{"formula": "orthorhombic SrSi6N8(010) covered by rhombohedral Pt2Te3(0001)", "xc": "r²SCAN+rVV10", "d_min (film–substrate) [Å]": 2.46, "interfacial dipole [eV]": -0.36}
{"formula": "tetragonal BaSrTi2O6(110) [perovskite (100)] covered by cubic Co2FeAl(100)", "xc": "r²SCAN+rVV10", "d_min (film–substrate) [Å]": 1.87, "interfacial dipole [eV]": -0.39}
{"formula": "trigonal Pd3P2S8(0001) covered by cubic V3Sn(111)", "xc": "r²SCAN+rVV10", "d_min (film–substrate) [Å]": 2.28, "interfacial dipole [eV]": -1.41}
{"formula": "cubic CdS(110) covered by monoclinic TaSb2(001)", "xc": "r²SCAN+rVV10", "d_min (film–substrate) [Å]": 2.41, "interfacial dipole [eV]": -0.73}
{"formula": "Fd-3m YRh2(100) on Pbca HfO2(010)", "xc": "r²SCAN+rVV10", "d_min (film–substrate) [Å]": 2.19, "interfacial dipole [eV]": -0.38}
{"formula": "monoclinic HfZrO4(001) [ferroelectric hafnia (100)] covered by cubic ZrN(100)", "xc": "r²SCAN+rVV10", "d_min (film–substrate) [Å]": 2.09, "interfacial dipole [eV]": -1.93}
{"formula": "cubic C(100) covered by cubic LaRh2(100)", "xc": "r²SCAN+rVV10", "d_min (film–substrate) [Å]": 1.91}
{"formula": "tetragonal MnF2(100) covered by hexagonal MgB2(0001)", "xc": "r²SCAN+rVV10", "d_min (film–substrate) [Å]": 1.95, "interfacial dipole [eV]": 0.72}
{"formula": "monoclinic HfS3(001) covered by hexagonal ZrTe(10-10)", "xc": "r²SCAN+rVV10", "d_min (film–substrate) [Å]": 3.64, "interfacial dipole [eV]": -0.15}
{"formula": "P4/nmm ZrSiSe(001) on R-3m NaHoS2(10-14)", "xc": "r²SCAN+rVV10", "d_min (film–substrate) [Å]": 3.30, "interfacial dipole [eV]": -0.05}
{"formula": "tetragonal CuAlTe2(110) covered by TiSi2(010) [Cmcm]", "xc": "r²SCAN+rVV10", "d_min (film–substrate) [Å]": 2.36, "interfacial dipole [eV]": -0.95}
{"formula": "tetragonal BaZrN2(001) covered by cubic TbAs(100)", "xc": "r²SCAN+rVV10", "d_min (film–substrate) [Å]": 2.63, "interfacial dipole [eV]": 3.12}
{"formula": "orthorhombic GdAlO3(001) covered by monoclinic TaSb2(20-1)", "xc": "r²SCAN+rVV10", "d_min (film–substrate) [Å]": 2.09, "interfacial dipole [eV]": 0.73}
{"formula": "tetragonal Ba2ZrS4(001) covered by cubic TbTe(100)", "xc": "r²SCAN+rVV10", "d_min (film–substrate) [Å]": 2.63, "interfacial dipole [eV]": 0.45}
{"formula": "orthorhombic SrH2(100) covered by orthorhombic Ru5Si3(110)", "xc": "r²SCAN+rVV10", "d_min (film–substrate) [Å]": 1.66, "interfacial dipole [eV]": 1.56}
{"formula": "tetragonal InGaSb2(100) [zincblende (110)] covered by hexagonal Nb2GaC(10-10)", "xc": "r²SCAN+rVV10", "d_min (film–substrate) [Å]": 2.69, "interfacial dipole [eV]": -0.18}